First-principles data

| Compound | Case | Method | Remark | Mo 3d5/2 core-level binding energy relative to EF (calibrated against one experimental peak) [eV] | Mo 3d5/2 binding energy shift relative to the substrate peak [eV] |
|---|---|---|---|---|---|
| bare Mo(110) | surface Mo atom (bonded to 10 Mo, and to 2 C and Ru of the adsorbate; 0.1 Å above the adsorbate-free surface's top heavy atom) beside intact adsorbed (benzene)(1,3-cyclohexadiene)ruthenium, coverage 0.89 per nm² | RPBE ΔSCF on r2SCAN+rVV10 geometries | its lab check passed, but had no case like this; partly dissociated, with a bond stretched by over 18% | 227.92 | 0.03 |